Calculated properties

According to vdW-DF2, NaLi2VS2Se2 (Cmm2) has a ΔE_mix vs. Cmm2 Li3VS2Se2 and Cmm2 Na3VS2Se2 of -2.308 meV atom⁻¹.